Computed values

crystal	space group	system	theory	remark	result
m-hafnium dioxide	-	Si_Hf-O_i, charge +1, at a 3-fold site of O, C1 symmetry, local vibrational mode: the only one, mainly a stretch of O-O	r²SCAN	its lab check passed, but had no case like this	harmonic wavenumber shift Δν on substituting ¹⁸O for ¹⁶O at the defect's oxygen site -29.1 cm⁻¹; isotopic shift in harmonic frequency on substituting ¹⁸O for ¹⁶O at a site 1.35 Å from the defect's O -28.8 cm⁻¹
Ru(0001), with a quarter layer of O in hcp hollows (2×2)	-	Cl atom (in BCl2; bonded to B, and to Ru of the surface) of reacted BCl3 (split into BCl2 (on O and Ru) and Cl (on Ru)), coverage 0.99 per nm²	r2SCAN+rVV10	other products may be lower	bond distance R(Cl–B) 1.87 Å; adsorbate–substrate bond distance d(Cl–Ru) 2.47 Å; vertical position with respect to the top non-H surface atom prior to adsorption 1.3 Å
bilayer SnS2 (antiparallel, AbC AcB stacking)	-	stacking notation starts at the bottom, capitals mark anions	DFT-LDA	not checked against measurements	VBM relative to the vacuum level above -6.807 eV; CBM energy referenced to the top-surface vacuum level -5.503 eV
GaN (P63mc) with Ge on 6.25% of the N sites (2.7×10²¹ cm⁻³)	-	periodic array of neutral dopants, at the undoped r2SCAN lattice, no spin-orbit coupling	r²SCAN	not checked against measurements; the valence band edge is ill-defined	dopant-induced shift ΔE of the lowest-lying sublevel of the majority-spin valence-band edge -0.157 eV; spectral weight (SW) of the lowest-energy majority-spin level arising from VBM splitting 65 %; shift due to doping of the second-lowest majority-spin level arising from the splitting of the valence band maximum (VBM) 1.917 eV; VBM spectral weight in the second lowest of its split levels (majority spin) 20 %
ordered Hf0.5Zr0.5O2	Pc, No. 7	boron hopping between interstitial positions, an ordered alloy, path: the lowest for long-range travel along one line, charge -1	HSE	a rival form or path lies close; not checked against measurements	lowest eigenvalue of the saddle-point elastic dipole tensor relative to the orientation-averaged ground state (positive for lattice expansion) -2.8 eV; ΔP2 (ΔP1 ≤ ΔP2 ≤ ΔP3), principal values of the saddle-point elastic dipole minus the orientation-averaged ground-state dipole, positive = expansive 0.0 eV; maximum eigenvalue of the elastic dipole difference P_saddle − ⟨Pgs⟩, with ⟨ ⟩ the average over orientations (positive = expansive) 14.6 eV
BuOH adsorbed on amorphous SiO2 with 2.1 OSiMe3 and 2.1 OH per nm²	-	coverage 0.69 per nm², intact	r2SCAN+rVV10	distant slab atoms move, so it may depend on the cell's size; one small patch, and a learned potential made the glass; the surface is metastable, as it has a lower form	shortest O-H···O hydrogen bond length, from surface H to acceptor O 1.63 Å; largest change in O-H bond length on adsorption 0.013 Å
a-SiCN:H (39 at.% H, Si36N22C28H54)	-	one HF molecule, TS at the bottleneck of a single cell, center 2.02 Å from the nearest atom of the guest-free glass, closest contact d(H···H) = 1.86 Å	r2SCAN+rVV10	the glass is a bond-switching model; for the intact gas, which may also react with the glass; a lower path may be missing	harmonic wavenumber ν̃ of the highest-frequency guest mode in a rigid glass matrix 3810 cm⁻¹; 2nd highest harmonic eigenfrequency of the guest with the glass immobilised 490 cm⁻¹; 3rd highest guest harmonic frequency in the frozen-host approximation 220 cm⁻¹; harmonic vibrational frequency of the guest's 4th highest mode with the glass atoms frozen 160 cm⁻¹; harmonic vibrational frequency of the guest's 5th highest mode with the glass atoms frozen 80 cm⁻¹
Ta(110) with adsorbed Si2H6 and no other surface species or termination layer	-	coverage 0.81 per nm², reacted: split into Si2H2 (on Ta) and 4 × H (on Ta), 4 Si-H bonds opened	r2SCAN+rVV10	-	work function change upon adsorption -0.15 eV
amorphous InGaZnO4 generated with a cooling rate of 3 K/ps	-	O atom (bonded to 4 In; to 4 In and 1 Zn without the defect; 3.54 Å from the defect) at interstitial H (charge -1; as a hydroxyl; nearest metals Ga at 2.3 Å, Ga at 2.5 Å, In at 2.7 Å, In at 2.9 Å and Ga at 2.9 Å)	r²SCAN	such values missed their lab check; a learned potential made the glass; it may ionize in a larger cell; metals trap two of the electrons, and in HSE06 such forms are almost never as stable as charge +1; includes a lasting rearrangement of the glass	¹⁷O quadrupole coupling C_Q (eQV_zz/h) -1.33 MHz; quadrupolar asymmetry 0.57
an isolated pair of neutral Ge and I atoms	-	lowest electronic state found, relative to the separate atoms	scalar-relativistic ωB97M-V	not checked against measurements	interaction energy ΔE_int at 0.7 Å 821.1 eV; interaction energy ΔE_int at 0.8 Å 500.3 eV; interaction energy ΔE_int at 0.9 Å 306.6 eV; interaction energy ΔE_int at 1 Å 192.5 eV; interaction energy ΔE_int at 1.1 Å 124.5 eV; interaction energy ΔE_int at 1.2 Å 82.40 eV
Zn at the coincidence-site interface formed by Ru(0001) and 3C-SiC(111) with Si termination	-	most energetically favourable site, 1 impurity atom per 0.76 nm², cell matching 4:3, misorientation 30°, strain on SiC 1.4%/1.4%	r²SCAN	an idealized interface, with no sites tried inside the SiC	minimum Zn-Ru distance from the solute 2.64 Å; minimum Zn-C distance from the solute 2.79 Å; minimum Zn-Si distance from the solute 2.89 Å; atoms-in-molecules (AIM) charge of the Zn solute atom 0.38 e; atomic volume of the Zn solute (Voronoi) 14.6 Å3
aqueous [PbF4(H2O)]²⁻	-	square pyramidal, singlet	B3LYP-D4/C-PCM with 12 explicit outer waters	-	average bond distance r(Pb–F) 2.395 Å; average Pb–OH₂ bond length 2.920 Å; number of solute–H···OH₂ hydrogen bonds to the outer waters 2; hydrogen-bond number NHB (donor: outer waters, acceptor: solute) 8
clean anatase TiO2(101)	-	O atom (bonded to Mo) of intact adsorbed MoO2Cl2, surface coverage 0.86 nm⁻²	r2SCAN ΔSCF on r2SCAN+rVV10 geometries	its lab check passed, but had no case like this; partly dissociated, with a bond stretched by over 18%	O 1s BE (vs. E_vac of the adsorbate-free surface, one-point calibration to experiment) 536.68 eV; O 1s core-level shift with respect to the substrate line 1.09 eV; O 1s XPS shift due to initial-state effects, measured from the substrate's own peak 0.89 eV; relaxation contribution to the O 1s chemical shift with respect to the substrate peak 0.20 eV
diamond cubic elemental silicon	-	Hf_i center, charge 0, spin 1, about C3v symmetry, nucleus: Si with 4 Si at 2.34 to 2.46 Å and 1 Hf at 2.77 Å, 2.77 Å from the atom with the most spin, mean of 3 alike	PBEsol on HSE06 geometries	the ground state is unsure; sensitive to the k-mesh	Voronoi atomic spin population ρ 0.099 electrons
amorphous Si2N2O with NH2, OH and NH surface densities of 1.7, 3.4 and 3.4 nm⁻², respectively	-	etch step (*NH)2(*O)Si(OH) + HF(g) → (*NH)2(*O)SiF + H2O(g) (HF replacing OH), 1.18 nm² slab cell, reaction at the Si with starting bonds of 1.62 and 1.66 Å to O and 1.70 and 1.73 Å to N, of which the 1.62 Å one is cleaved	transition-state theory on RPBE//r2SCAN+rVV10	r2SCAN+rVV10 missed its lab check on barriers; its edge-sharing tetrahedra may be unusually reactive; one patch of a glass that a learned potential made; one site of one small amorphous model; the surface is metastable, as it has a lower form	log10 of the reaction rate per free site in s⁻¹ from the gas phase at 1 Torr and 25 °C -16.6; log10 of the reaction rate per free site in s⁻¹ from the gas phase at 1 Torr and 250 °C -8.5; log10 of the reaction rate per free site in s⁻¹ from the gas phase at 1 Torr and 600 °C -4.1; log₁₀ of the surface reaction rate constant k (s⁻¹) from the adsorbed state at 25 °C -10.5; log₁₀ of the surface reaction rate constant k (s⁻¹) from the adsorbed state at 250 °C -0.7
nickel monosilicide	Pnma, No. 62	cobalt diffusion via vacancies, at a Ni lattice site with a paired Ni vacancy, cell axes ordered b < a < c	RPBE on r2SCAN geometries	not checked against measurements; activation energies built on it missed their lab check	activation energy for migration in the [010] direction 2.46 eV; upper bound on the 3D migration barrier 2.74 eV; peak energy of the highest impurity–vacancy exchange step, measured from the most strongly bound impurity–vacancy pair 2.46 eV